## splitting of surface-bound Ru(CH₂C(CH)CH₂)(CO)₃ into Ru(CO)₃ and CH₂C(CH)CH₂ adsorbates on the aluminum/ruthenium-terminated (110) face of RuAl
rev-vdW-DF2 results
remark: the barrier may be far too high, as the path may not begin at the reactant's lowest pose
Ru-C distance in the transition state (breaking bond): 2.62 Å
magnitude of the transition state's imaginary frequency (rigid slab): 49 cm-1
net Bader charge on the adsorbate in the transition state: -3.21 e
zero-point correction to the forward barrier: -0.05 eV

## low-density non-crystalline InGaZnO₄ (mass density 5.24 g/cm³), O atom (neighbours Ga at 1.98 Å (which has 5 O), Ga at 2.05 Å (4 O), In at 2.08 Å (3 O); 2.33 Å from the defect) at an O vacancy with one H 2.5 Å away (charge 0; as H on metal; the missing O was bonded to 1 In, 1 Ga and 1 Zn; the metals nearest to the vacant site are In at 2.0 Å, Zn at 2.2 Å, In at 2.6 Å, Ga at 3.1 Å and Zn at 3.1 Å)
LAK on r2SCAN geometries results
remark: a learned potential made the glass; this form is never the stable one in HSE06
net s spin on the atom (in its PAW sphere): 0.003 electrons
net p spin on the atom (in its PAW sphere): 0.058 electrons